Simulation summary

In4PBiSb2 [Pmm2, orthorhombic] | PET-OMat-S (machine-learned potential) | atomic volume 34.7 A^3/atom
CuAu-ordered GaSb0.5As0.5 | r2SCAN | atomic volume 25.7 A^3/atom